First-principles data

compound, symmetry, case, theory, remark, result
indium gallium zinc oxide (InGaZnO4), P2/m, "Ga monovacancy neighboring interstitial H (V_Ga–H_i), Ga and Zn ordered in rows, charge -1, spin 1/2, about C1 symmetry, nucleus: H with 1 O at 0.98 Å, part of the defect, 2.71 Å from the atom with the most spin", r2SCAN on HSE06 geometries, this charge is never the stable one, isotropic ¹H hyperfine coupling a 0.10 MHz; axial ¹H hyperfine coupling b (A∥ = a + 2b) 2.31 MHz; net spin on the atom (in its Voronoi cell) -0.002 electrons
elemental silicon (Si), -, "interstitial H (H_i), charge 0, spin 1/2, about D3d symmetry, nucleus: H with 2 Si at 1.62 Å, part of the defect, 1.62 Å from the atom with the most spin", HSE06, this charge is never the stable one; probably depends on the cell's size, isotropic ¹H hyperfine coupling a -42.9 MHz; axial ¹H hyperfine coupling b (A∥ = a + 2b) 10.6 MHz; net spin on the atom (in its Voronoi cell) 0.065 electrons; net s spin on the atom (in its PAW sphere) -0.010 electrons; net p spin on the atom (in its PAW sphere) 0.006 electrons
bixbyite In2O3, Ia-3, "vacancy of In next to interstitial H, charge -1, spin 1/2, on the In site with 6 O at a mean 2.19 Å, about C1 symmetry, nucleus: H with 1 O at 0.98 Å, part of the defect, 3.6 Å from the atom with the most spin", PBEsol on HSE06 geometries, this charge is never the stable one, isotropic ¹H hyperfine coupling a -0.04 MHz; axial ¹H hyperfine coupling b (A∥ = a + 2b) 1.22 MHz; net spin on the atom (in its Voronoi cell) -0.001 electrons
monoclinic HfO2, P21/c, "Si on Hf's site next to interstitial H, charge 0, spin 1/2, about C1 symmetry, nucleus: H with 1 O at 1.00 Å, part of the defect, 1.9 Å from the atom with the most spin", r2SCAN on HSE06 geometries, this charge is never the stable one, isotropic ¹H hyperfine coupling a 9.94 MHz; axial ¹H hyperfine coupling b (A∥ = a + 2b) 38.4 MHz; net spin on the atom (in its Voronoi cell) 0.229 electrons
zinc-blende Si0.5Ge0.5, F-43m, "C substitutional on Si neighboring interstitial H (C_Si–H_i), an ordered alloy, charge 0, spin 1/2, about C3v symmetry, nucleus: H with 1 C at 1.11 Å, part of the defect, 2.16 Å from the atom with the most spin", r2SCAN on HSE06 geometries, -, isotropic ¹H hyperfine coupling a -24.1 MHz; axial ¹H hyperfine coupling b (A∥ = a + 2b) 17.7 MHz; net spin on the atom (in its Voronoi cell) 0.124 electrons
rutile titanium(IV) oxide, P4_2/mnm, "interstitial H neighboring interstitial H (H_i–H_i), charge +1, spin 1/2, about C1 symmetry, nucleus: H with 1 O at 0.98 Å and 1 Ti at 2.38 Å, part of the defect, 3.06 Å from the atom with the most spin", r2SCAN on HSE06 geometries, this charge is never the stable one, isotropic ¹H hyperfine coupling a 0.07 MHz; axial ¹H hyperfine coupling b (A∥ = a + 2b) 1.37 MHz; net spin on the atom (in its Voronoi cell) 0.000 electrons
4H-SiC, P63mc, "vacancy of Si next to interstitial H, 4H polytype, charge -1, spin 1, on the hexagonal site of Si, about C3v symmetry, nucleus: H with 1 C at 1.10 Å, part of the defect, 2.49 Å from the atom with the most spin", DD-PBE0 on HSE06 geometries, -, isotropic ¹H hyperfine coupling a 0.01 MHz; axial ¹H hyperfine coupling b (A∥ = a + 2b) 0.58 MHz; net spin on the atom (in its Voronoi cell) 0.037 electrons
h-BN, P63/mmc, "interstitial H, at the measured lattice, charge 0, spin 1/2, about C3v symmetry, nucleus: H with 1 B at 1.37 Å, part of the defect and with the most spin", r2SCAN on HSE06 geometries, this charge is never the stable one, isotropic ¹H hyperfine coupling a 967 MHz; axial ¹H hyperfine coupling b (A∥ = a + 2b) 6.94 MHz; net spin on the atom (in its Voronoi cell) 0.422 electrons
sinoite (disilicon dinitride oxide), -, "P substitutional on Si neighboring interstitial H (P_Si–H_i), charge -1, spin 1/2, about C1 symmetry, nucleus: H with 1 N at 1.03 Å, part of the defect, 2.75 Å from the atom with the most spin", HSE06, this charge is never the stable one, isotropic ¹H hyperfine coupling a -0.22 MHz; axial ¹H hyperfine coupling b (A∥ = a + 2b) 2.43 MHz; net spin on the atom (in its Voronoi cell) 0.002 electrons
beta-trisilicon tetranitride, P6_3/m, "interstitial H neighboring interstitial O (H_i–O_i), charge 0, spin 1/2, about C1 symmetry, nucleus: H with 1 O at 0.97 Å, part of the defect, 0.97 Å from the atom with the most spin", PBEsol on HSE06 geometries, this charge is never the stable one, isotropic ¹H hyperfine coupling a -34.0 MHz; axial ¹H hyperfine coupling b (A∥ = a + 2b) 27.1 MHz; net spin on the atom (in its Voronoi cell) 0.022 electrons
alpha-quartz SiO2, P3221, "Sn on Si's site next to interstitial H, charge 0, spin 1/2, about C1 symmetry, nucleus: H with 1 O at 0.97 Å, part of the defect, 2.72 Å from the atom with the most spin", HSE06, -, isotropic ¹H hyperfine coupling a 0.25 MHz; axial ¹H hyperfine coupling b (A∥ = a + 2b) 1.61 MHz; net spin on the atom (in its Voronoi cell) 0.001 electrons
ordered Hf0.5Zr0.5O2, Pc, "interstitial H neighboring a native O interstitial (H_i–O_i), polar orthorhombic phase, Hf and Zr in alternate (001) planes, charge 0, spin 1/2, about C1 symmetry, nucleus: H with 1 O at 0.99 Å and 1 Zr at 2.27 Å, part of the defect, 3.2 Å from the atom with the most spin", r2SCAN on HSE06 geometries, this charge is never the stable one, isotropic ¹H hyperfine coupling a 4.16 MHz; axial ¹H hyperfine coupling b (A∥ = a + 2b) 2.36 MHz; net spin on the atom (in its Voronoi cell) 0.003 electrons
HfSiO4, I41/amd, "vacancy of O next to interstitial H, charge 0, spin 1/2, about Cs symmetry, nucleus: H with 1 Si at 1.47 Å and 1 Hf at 2.33 Å, part of the defect, 2.8 Å from the atom with the most spin", DD-PBE0 on HSE06 geometries, this charge is never the stable one, isotropic ¹H hyperfine coupling a -22.1 MHz; axial ¹H hyperfine coupling b (A∥ = a + 2b) 16.8 MHz; net spin on the atom (in its Voronoi cell) 0.210 electrons
C, Fd-3m, "vacancy of C next to interstitial H, charge -2, spin 1/2, about Cs symmetry, nucleus: H with 1 C at 1.10 Å, part of the defect, 1.96 Å from the atom with the most spin", PBEsol on HSE06 geometries, -, isotropic ¹H hyperfine coupling a -0.10 MHz; axial ¹H hyperfine coupling b (A∥ = a + 2b) -6.51 MHz; net spin on the atom (in its Voronoi cell) 0.048 electrons
monoclinic gallium sesquioxide, -, "N substitutional on O neighboring interstitial H (N_O–H_i), charge +1, spin 1/2, on the O site with 3 Ga at a mean 1.87 Å, about C1 symmetry, nucleus: H with 1 O at 1.05 Å, part of the defect, 3.29 Å from the atom with the most spin", DD-PBE0 on HSE06 geometries, this charge is never the stable one, isotropic ¹H hyperfine coupling a 0.05 MHz; axial ¹H hyperfine coupling b (A∥ = a + 2b) 1.96 MHz; net spin on the atom (in its Voronoi cell) 0.000 electrons
gallium monoarsenide (GaAs), -, "interstitial H (H_i), charge 0, spin 1/2, about C3v symmetry, nucleus: H with 1 Ga at 1.68 Å and 1 As at 1.71 Å, part of the defect, 1.71 Å from the atom with the most spin", r2SCAN on HSE06 geometries, this charge is never the stable one, isotropic ¹H hyperfine coupling a 11.6 MHz; axial ¹H hyperfine coupling b (A∥ = a + 2b) 16.8 MHz; net spin on the atom (in its Voronoi cell) 0.139 electrons
zinc monoxide (ZnO), -, "Cu substitutional on Zn neighboring interstitial H (Cu_Zn–H_i), charge +1, spin 1/2, about Cs symmetry, nucleus: H with 1 O at 0.96 Å and 1 Cu at 1.99 Å, part of the defect, 1.99 Å from the atom with the most spin", HSE06, -, isotropic ¹H hyperfine coupling a 0.99 MHz; axial ¹H hyperfine coupling b (A∥ = a + 2b) 5.92 MHz; net spin on the atom (in its Voronoi cell) -0.008 electrons; net p spin on the atom (in its PAW sphere) -0.001 electrons
gallium mononitride (GaN), -, "interstitial H neighboring a native N interstitial (H_i–N_i), charge +1, spin 1/2, about C1 symmetry, nucleus: H with 1 N at 1.03 Å, part of the defect, 1.92 Å from the atom with the most spin", DD-PBE0 on HSE06 geometries, -, isotropic ¹H hyperfine coupling a -13.5 MHz; axial ¹H hyperfine coupling b (A∥ = a + 2b) 8.54 MHz; net spin on the atom (in its Voronoi cell) 0.014 electrons
alpha-Al2O3, R-3c, "Ge on Al's site next to interstitial H, charge -1, spin 1/2, about C3 symmetry, nucleus: H with 1 Ge at 1.48 Å and 1 Al at 1.84 Å, part of the defect, 1.48 Å from the atom with the most spin", DD-PBE0 on HSE06 geometries, -, isotropic ¹H hyperfine coupling a 136 MHz; axial ¹H hyperfine coupling b (A∥ = a + 2b) 2.65 MHz; net spin on the atom (in its Voronoi cell) 0.057 electrons
rutile tin(IV) oxide, P4_2/mnm, "N substitutional on O neighboring interstitial H (N_O–H_i), charge +1, spin 1/2, about Cs symmetry, nucleus: H with 1 O at 0.98 Å, part of the defect, 3.05 Å from the atom with the most spin", DD-PBE0 on HSE06 geometries, "a lower, rearranged state exists", isotropic ¹H hyperfine coupling a 0.66 MHz; axial ¹H hyperfine coupling b (A∥ = a + 2b) 2.49 MHz; net spin on the atom (in its Voronoi cell) 0.000 electrons
MgO, Fm-3m, "vacancy of Mg next to interstitial H, charge 0, spin 1/2, about C4v symmetry, nucleus: H with 1 O at 0.98 Å, part of the defect, 3.13 Å from the atom with the most spin", DD-PBE0 on HSE06 geometries, "HSE06, which gave the structure, may spread the hole too far", isotropic ¹H hyperfine coupling a 0.11 MHz; axial ¹H hyperfine coupling b (A∥ = a + 2b) 2.30 MHz; net spin on the atom (in its Voronoi cell) -0.002 electrons
monoclinic zirconium(IV) oxide, -, "interstitial H (H_i), charge 0, spin 1/2, about C1 symmetry, nucleus: H with 1 O at 0.98 Å and 1 Zr at 2.36 Å, part of the defect, 2.36 Å from the atom with the most spin", r2SCAN on HSE06 geometries, this charge is never the stable one, isotropic ¹H hyperfine coupling a 6.41 MHz; axial ¹H hyperfine coupling b (A∥ = a + 2b) 2.13 MHz; net spin on the atom (in its Voronoi cell) 0.010 electrons
gallium monophosphide (GaP), -, "interstitial H (H_i), charge 0, spin 1/2, about C3v symmetry, nucleus: H with 1 P at 1.50 Å, part of the defect, 4.13 Å from the atom with the most spin", r2SCAN on HSE06 geometries, this charge is never the stable one, isotropic ¹H hyperfine coupling a 428 MHz; axial ¹H hyperfine coupling b (A∥ = a + 2b) 0.94 MHz; net spin on the atom (in its Voronoi cell) 0.199 electrons